Simulation summary

Crystal  Case  Functional  Remark  Result
amorphous phase of InGaZnO4 (3 K/ps quench)  In atom (bonded to 6 O; 2.85 Å from the defect) at interstitial H (charge -1; as a hydroxyl; nearest metals Ga at 2.3 Å, Ga at 2.5 Å, In at 2.7 Å, In at 2.9 Å and Ga at 2.9 Å)  r²SCAN  such values missed their lab check, which had only other elements; a learned potential made the glass; it may ionize in a larger cell; metals trap two of the electrons, and in HSE06 such forms are almost never as stable as charge +1; includes a lasting rearrangement of the glass; the sign means little, as η is near 1  C_Q (e²qQ/h) of ¹¹⁵In 212 MHz; quadrupolar asymmetry parameter ηQ 0.99
amorphous In-Ga-Zn-O (In:Ga:Zn = 1:2:1)  In atom (bonded to 6 O; to 5 O without the defect; 2.64 Å from the defect) at an O vacancy holding one H (charge +1; as H on metal; the missing O was bonded to 3 In and 1 Ga; nearest metals In at 1.9 Å, In at 2.5 Å, In at 2.6 Å, Ga at 2.7 Å and Zn at 3.0 Å)  LAK on r2SCAN geometries  such values missed their lab check, which had only other elements; a learned potential made the glass; includes a lasting rearrangement of the glass; the sign means little, as η is near 1  C_Q (e²qQ/h) of ¹¹⁵In -189 MHz
amorphous In-Ga-Zn-O (In:Ga:Zn = 3:2:1)  In atom (bonded to 6 O; 2.84 Å from the defect) at interstitial H (charge -1; as a hydroxyl; nearest metals Ga at 2.3 Å, Zn at 2.5 Å, Ga at 2.6 Å, In at 2.8 Å and In at 2.8 Å)  LAK on r2SCAN geometries  such values missed their lab check, which had only other elements; a learned potential made the glass; metals trap two of the electrons, and in HSE06 such forms are almost never as stable as charge +1; includes a lasting rearrangement of the glass  C_Q (e²qQ/h) of ¹¹⁵In 255 MHz
amorphous In-Ga-Zn-O (In:Ga:Zn = 2:1:1)  In atom (bonded to 6 O; 3.95 Å from the defect) at interstitial H (charge +1; as a hydroxyl; nearest metals Zn at 2.5 Å, In at 2.6 Å, In at 2.7 Å, In at 2.9 Å and In at 3.2 Å)  r²SCAN  such values missed their lab check, which had only other elements; a learned potential made the glass; the sign means little, as η is near 1  C_Q (e²qQ/h) of ¹¹⁵In -217 MHz; quadrupolar asymmetry parameter ηQ 0.93
In2O3 in the amorphous phase  In atom (bonded to 6 O; 3.72 Å from the defect) at an O vacancy holding one H (charge +1; as H on metal; the missing O was bonded to 3 In; nearest metals In at 2.0 Å, In at 2.2 Å, In at 2.5 Å, In at 3.2 Å and In at 3.7 Å)  LAK on r2SCAN geometries  such values missed their lab check, which had only other elements; a learned potential made the glass  C_Q (e²qQ/h) of ¹¹⁵In 334 MHz
amorphous In-Ga-Zn-O (In:Ga:Zn = 3:1:2)  In atom (with a share of the trapped electrons; neighbours O at 2.13, 2.17 and 2.30 Å; nearest metal Ga at 2.59 Å; 5.25 Å from the defect) at an O vacancy holding one H (charge -1; as H on metal; the missing O was bonded to 2 In and 1 Ga; nearest metals In at 2.0 Å, In at 2.3 Å, Ga at 2.4 Å, Ga at 3.0 Å and Zn at 3.5 Å)  HSE06 on r2SCAN geometries  such values missed their lab check, which had only other elements; a learned potential made the glass; metals trap two of the electrons, and in HSE06 such forms are almost never as stable as charge +1  C_Q (e²qQ/h) of ¹¹⁵In -432 MHz; quadrupolar asymmetry parameter ηQ 0.59
amorphous In-Ga-Zn oxide (In:Ga:Zn = 5:1:3)  In atom (bonded to 5 O and 1 H; to 6 O without the defect; 1.89 Å from the defect) at an O vacancy holding one H (charge -1; as H on metal; the missing O was bonded to 2 In, 1 Ga and 1 Zn; nearest metals In at 1.8 Å, In at 1.9 Å, In at 2.7 Å, In at 3.3 Å and Ga at 3.6 Å)  HSE06 on r2SCAN geometries  such values missed their lab check, which had only other elements; a learned potential made the glass; it may ionize in a larger cell; metals trap two of the electrons, and in HSE06 such forms are almost never as stable as charge +1  C_Q (e²qQ/h) of ¹¹⁵In 192 MHz
amorphous In-Ga-Zn-O (In:Ga:Zn = 2:2:1)  In atom (bonded to 4 O at 2.01 to 2.15 Å), no defects, quench #1  LAK on r2SCAN geometries  such values missed their lab check, which had only other elements; a learned potential made the glass  C_Q (e²qQ/h) of ¹¹⁵In -283 MHz
amorphous In-Ga-Zn-O (In:Ga:Zn = 4:2:3)  In atom (bonded to 6 O at 2.09 to 2.25 Å) (the lower in coupling of 2 such), no defects, quench #2  LAK on r2SCAN geometries  such values missed their lab check, which had only other elements; a learned potential made the glass  C_Q (e²qQ/h) of ¹¹⁵In 85 MHz
amorphous InGaO_x (In/Ga = 3/1)  In atom (bonded to 6 O at 2.08 to 2.32 Å), no defects, quench #4  LAK on r2SCAN geometries  such values missed their lab check, which had only other elements; a learned potential made the glass  C_Q (e²qQ/h) of ¹¹⁵In -159 MHz
amorphous In-Ga-Zn-O (In:Ga:Zn = 3:1:1)  In atom (neighbours O at 2.14, 2.18, 2.24, 2.27 and 2.36 Å; H at 1.80 Å; nearest metal Ga at 3.04 Å; 1.8 Å from the defect) at an O vacancy holding one H (charge -1; as H on metal; the missing O was bonded to 3 In; nearest metals In at 1.8 Å, In at 1.9 Å, In at 2.1 Å, Ga at 3.5 Å and In at 3.7 Å)  r²SCAN  such values missed their lab check, which had only other elements; a learned potential made the glass; it may ionize in a larger cell; metals trap two of the electrons, and in HSE06 such forms are almost never as stable as charge +1  C_Q (e²qQ/h) of ¹¹⁵In -287 MHz; quadrupolar asymmetry parameter ηQ 0.87
amorphous In-Ga-Zn-O (In:Ga:Zn = 5:1:6)  In atom (bonded to 5 O; 3.93 Å from the defect) at an O vacancy holding two H (charge 0; as two H on metals; the missing O was bonded to 3 In; nearest metals In at 2.0 Å, In at 2.4 Å, In at 2.5 Å, In at 2.6 Å and In at 3.1 Å)  r²SCAN  such values missed their lab check, which had only other elements; a learned potential made the glass; includes a lasting rearrangement of the glass  C_Q (e²qQ/h) of ¹¹⁵In -83 MHz; quadrupolar asymmetry parameter ηQ 0.79
amorphous InZnO_x (In/Zn = 5/1)  In atom (bonded to 5 O; to 6 O without the defect; 2.83 Å from the defect) at an O vacancy (charge 0; the missing O was bonded to 4 In; nearest metals In at 1.8 Å, In at 2.0 Å, In at 2.8 Å, In at 2.8 Å and In at 3.7 Å)  HSE06 on r2SCAN geometries  such values missed their lab check, which had only other elements; a learned potential made the glass; the structure isn't a minimum in HSE06; it may ionize in a larger cell; includes a lasting rearrangement of the glass  C_Q (e²qQ/h) of ¹¹⁵In 415 MHz